{"compound": "Au(111) on LaOCl(001) (matlockite structure)", "method": "r2SCAN+rVV10", "remark": "this method failed a lab check: a work of adhesion's change between two substrates", "ideal work of separation (W_sep) [J/m²]": 0.390, "min(W_sep, 2γ_metal) [J/m²]": 0.387, "contact angle θ [deg]": 133}
{"compound": "InGaAs (In content 31.25%)/Al0.125Ga0.875As0.875Sb0.125 heterojunction, (001) orientation, at the in-plane lattice constant of GaAs", "method": "HSE06+SOC", "conduction band lineup (Al0.125Ga0.875As0.875Sb0.125 measured from In0.3125Ga0.6875As) [eV]": 0.389, "valence band lineup (In0.3125Ga0.6875As measured from Al0.125Ga0.875As0.875Sb0.125) [eV]": -0.0154, "computed band gap Eg of In0.3125Ga0.6875As [eV]": 0.878, "computed band gap Eg of Al0.125Ga0.875As0.875Sb0.125 [eV]": 1.25}
{"compound": "CsCl-type HoHg(100)/C49 ZrSi2(010) junction", "method": "r2SCAN+rVV10", "separation work [J/m²]": 4.36, "closest atomic contact across the interface [Å]": 2.92, "work function difference (HoHg minus ZrSi2) [eV]": -2.01}
{"compound": "HfO2–Bi3Ir interface", "method": "r2SCAN", "remark": "a learned potential made the glass; this method failed a lab check: effective work function on HfO₂", "EWF [eV]": 4.35}
{"compound": "marcasite-type OsSb2(101)/tetragonal SnO2(100) junction, lattice match 2", "method": "r2SCAN+rVV10", "separation work [J/m²]": 1.33, "closest atomic contact across the interface [Å]": 2.01, "dipole potential step across the interface [eV]": -0.867}
{"compound": "cubic SiGe(110)/rhombohedral CuInO2(11-20) junction, lattice match 2", "method": "r2SCAN+rVV10", "separation work [J/m²]": 2.15, "closest atomic contact across the interface [Å]": 1.67, "dipole potential step across the interface [eV]": 1.18}
{"compound": "Pa-3 SrN2O6(110) on F-43m AlP(110), fit 2", "method": "r2SCAN+rVV10 with HSE06 band edges", "valence band lineup (SrN2O6 measured from AlP) [eV]": -4.30, "conduction band lineup (SrN2O6 measured from AlP) [eV]": -0.785}
{"compound": "Bi2Te2S on PtSe2", "method": "r2SCAN+rVV10", "binding energy Eb [meV/Å²]": 14.5, "interlayer separation [Å]": 3.47, "interlayer dipole step [eV]": -0.0141}
{"compound": "orthorhombic Nb3B4(001)/orthorhombic SiS2(110) junction, lattice match 2", "method": "r2SCAN+rVV10", "closest atomic contact across the interface [Å]": 2.42, "dipole potential step across the interface [eV]": -0.175}
{"compound": "SiC(110) [F-43m]/cubic PbSe(110) junction", "method": "r2SCAN+rVV10", "separation work [J/m²]": 1.62, "closest atomic contact across the interface [Å]": 2.33, "dipole potential step across the interface [eV]": 0.824}
{"compound": "R3m NiS(11-20) on R-3m RbErS2(10-14)", "method": "r2SCAN+rVV10", "closest atomic contact across the interface [Å]": 2.23, "dipole potential step across the interface [eV]": 1.49}
{"compound": "rock-salt NiO(100) on a cubic CdS(100) substrate", "method": "r2SCAN+rVV10 with HSE06 band edges", "valence band lineup (NiO measured from CdS) [eV]": 0.120, "conduction band lineup (NiO measured from CdS) [eV]": 2.64}
{"compound": "orthorhombic NiGe(001)/rock-salt HoS(100) junction", "method": "r2SCAN+rVV10", "separation work [J/m²]": 1.70, "closest atomic contact across the interface [Å]": 2.81, "work function difference (NiGe minus HoS) [eV]": 2.20}
{"compound": "orthorhombic Nb2B3(010) deposited on rhombohedral BaSiF6(10-10)", "method": "r2SCAN+rVV10 with HSE06 band edges", "remark": "this method failed a lab check: a barrier's change between two metals on one substrate", "Schottky barrier Φn [eV]": 2.93, "Schottky barrier Φp [eV]": 7.38}
{"compound": "SiC(111)B [F-43m]/rhombohedral MoS2(0001) junction", "method": "r2SCAN+rVV10", "separation work [J/m²]": 0.632, "closest atomic contact across the interface [Å]": 2.27, "dipole potential step across the interface [eV]": 0.274}
{"compound": "Fm-3m Cu(100) on F-43m ZnS(100)", "method": "r2SCAN+rVV10", "remark": "this method failed a lab check: work of separation", "separation work [J/m²]": 1.59}